DFT results

[DFT (PBEsol)] TaPt in Cmcm: polycrystalline transverse sound velocity = 1.811 km/s, elastic-constant Debye temperature T_D = 240.2 K
[PET-OMat-S (machine-learned potential)] IrPtAg2Cu6 in Pm: polycrystalline transverse sound velocity = 2.114 km/s, elastic-constant Debye temperature T_D = 294.4 K